intermetallic Re2Al in I4/mmm, No. 139, rhenium-on-aluminum antisite defect (ReAl) / r2SCAN + dilute-defect thermodynamics (remark: not checked against measurements) / apparent defect formation energy at 300 °C, stoichiometric composition: 1.39 eV / effective defect formation energy E_f,eff from the local Arrhenius slope of concentration at 300 °C, off-stoichiometric with 0.2 at.% excess Al: 2.77 eV / effective defect formation energy E_f,eff from the local Arrhenius slope of concentration at 300 °C, off-stoichiometric with 0.2 at.% excess Re: 0.00 eV
RuAl in Pm-3m, Al vacancy / RPBE + dilute-defect thermodynamics (remark: the same calculation in r2SCAN missed its lab check on diffusion in compounds; uses lower magnetic states in which it wasn't relaxed) / apparent defect formation energy at 300 °C, stoichiometric composition: 3.10 eV / effective defect formation energy E_f,eff from the local Arrhenius slope of concentration at 300 °C, off-stoichiometric with 0.2 at.% excess Al: 3.63 eV / effective defect formation energy E_f,eff from the local Arrhenius slope of concentration at 300 °C, off-stoichiometric with 0.2 at.% excess Ru: 2.57 eV